Crystal; Symmetry; Theory; Calculated energy band gap [eV]
FeAlO₃; R3̄; HSE; 3.51
KGaTe2; I-42d; r2SCANh; 2.33